HSE06 predicts that a gallium atom occupying a silicon lattice site (GaSi) in beta-silicon nitride (space group P63/m) (charge 0, spin 1/2, about Cs symmetry, nucleus: Ga with 4 N at 1.85 to 1.95 Å, part of the defect, 1.95 Å from the atom with the most spin) (remark: the isotropic part lacks core polarization) has a ⁶⁹Ga isotropic hyperfine coupling of -58.1 MHz and an anisotropic part (A∥ − a_iso)/2 of the ⁶⁹Ga hyperfine interaction of -1.85 MHz. RPBE gives trigonal Pd2In3 intermetallic (space group P-3m1) (remark: not checked against measurements) a square of the intraband plasma energy along the a axis of 32.2 eV² and a c-axis Drude plasma energy squared of 19.9 eV². transition-state theory on ωB97M-V//r2SCAN+rVV10 gives the reaction O-H* + Ru(dmbd)(CO)3 → O-Ru(CO)3(dmbd·H)* (Ru(dmbd)(CO)3 = tricarbonyl(2,3-dimethylbutadiene)ruthenium) at a full inhibitor layer of bis(dimethylamino)dimethylsilane (bound by SiMe2(NMe2)2 + H* → SiC4H12N* + C2H7N; 0.7 per nm²) on methylated amorphous SiO2 with 2.8 Si-CH3/nm² and 1.4 OH/nm² (model of SiOCH) (lateral cell area 1.45 nm², under 10 Pa of gas) (remark: not checked against measurements; one patch of a glass that a learned potential made; the product can fall back, so it assumes a further step that takes 1 s; the slab may have a lower form; with estimated vibrations) a log10 of the site-normalised net rate (s⁻¹) at 150 °C, parallel reactions not considered of -38.6, a log10 of the site-normalised net rate (s⁻¹) at 250 °C, parallel reactions not considered of -34.2 and a log10 of the site-normalised net rate (s⁻¹) at 350 °C, parallel reactions not considered of -31.1. rev-vdW-DF2 predicts that Mo(N(CH3)2)4 adsorbed on Mo(110) precovered with 9.1 C per nm² (1.75 nm² cell) (remark: this method missed its lab check on clean surfaces; the surface itself rearranges; the layer rearranges into a lower form than its reference; it may split as it lands; the layer has a lower arrangement that the search missed; may include a further rebuilding of the surface) has an Ead (negative = bound) of -4.66 eV.